Simulation summary

arsenopyrite-type RuSbTe / HSE06 hybrid DFT / electronic dielectric constant: 18.0 / n: 4.24 / refractive index anisotropy (Δn): 0.095 / normal-incidence reflectance below the band gap: 0.383 / electronic polarizability volume: 13.6 Å³ per formula unit
orthorhombic anhydrous magnesium sulfate (Cmcm, No. 63), conduction electrons / HSE06 + spin-orbit coupling / maximum S²σ/τ at 300 K: 2.9 ×10¹⁰ W/(m K² s) / maximum S²σ/τ at 600 K: 8.2 ×10¹⁰ W/(m K² s) / maximum S²σ/τ at 900 K: 15 ×10¹⁰ W/(m K² s)
orthorhombic CaYCuSe$_3$ (Cmcm, No. 63) / r2SCAN + spin-orbit coupling / undoped a-axis Seebeck coefficient at 600 K: -561 μV K⁻¹ / undoped a-axis Seebeck coefficient at 900 K: -399 μV K⁻¹ / intrinsic b-axis thermopower at 600 K: -310 μV K⁻¹ / intrinsic b-axis thermopower at 900 K: -254 μV K⁻¹ / intrinsic c-axis thermopower at 600 K: 341 μV K⁻¹ / intrinsic c-axis thermopower at 900 K: 167 μV K⁻¹
Ag2CdSiSeS3 (Cm) / r2SCAN meta-GGA / second-order elastic constant C$_{11}$: 92.7 GPa / second-order elastic constant C$_{12}$: 39.9 GPa / second-order elastic constant C$_{13}$: 52.4 GPa / second-order elastic constant C$_{22}$: 83.5 GPa / second-order elastic constant C$_{23}$: 49.6 GPa / second-order elastic constant C$_{33}$: 75.0 GPa
monoclinic BiTeSe (C2/m, No. 12), conduction electrons / r2SCAN + spin-orbit coupling (remark: The undoped crystal's own electrons and holes change the coefficient by 10 μV/K or more up to 10¹⁸ per cm³ at 300 K, up to 10¹⁹ at 600 K and up to 10²⁰ at 900 K, and the second set's often at heavier doping and lower temperature too. Those values hang on the gap, and on giving electrons and holes the same relaxation time. r2SCAN usually makes a gap too narrow. HSE06 gives these bands a gap of 0.33 eV) / thermoelectric power (TEP) at 900 K with doping of 1e+18 per cubic centimetre: -9 μV K⁻¹ / thermoelectric power (TEP) at 900 K with doping of 1e+19 per cubic centimetre: -53 μV K⁻¹ / thermoelectric power (TEP) at 900 K with doping of 1e+20 per cubic centimetre: -230 μV K⁻¹ / thermoelectric power (TEP) at 900 K with doping of 1e+21 per cubic centimetre: -122 μV K⁻¹
orthorhombic MnMoN$_2$ (Pbcm, No. 57) / r2SCAN meta-GGA / phonon free energy F$_{ph}$(50 K): 70 meV/atom / phonon free energy F$_{ph}$(100 K): 69 meV/atom / phonon free energy F$_{ph}$(200 K): 62 meV/atom / phonon free energy F$_{ph}$(298 K): 48 meV/atom / phonon free energy F$_{ph}$(600 K): -30 meV/atom / phonon free energy F$_{ph}$(1000 K): -190 meV/atom
ilmenite TiSnO$_3$, absolute temperature 600 K / r2SCAN+rVV10 / wavenumber below which modes carry 50% of the heat in a polycrystal with 100 nm grains: 49 cm⁻¹ / wavenumber below which modes carry 90% of the heat in a polycrystal with 100 nm grains: 236 cm⁻¹
chalcopyrite copper thiogallate / r2SCAN + spin-orbit coupling / σ$_a$/τ (undoped, 900 K): 0.0028 ×10¹⁸ per Ω m s / undoped electrical conductivity over relaxation time along the c axis at 900 K: 0.0030 ×10¹⁸ per Ω m s